Computed values

ScNiPt2 [P4/mmm] | r²SCAN | mean atoms-in-molecules (AIM) charge on Sc: 1.67 e | mean atoms-in-molecules (AIM) charge on Ni: 0.06 e | mean atoms-in-molecules (AIM) charge on Pt: -0.86 e
TiTeS [#166] | HSE06 | theoretical E_g (with SOC): 0.00 eV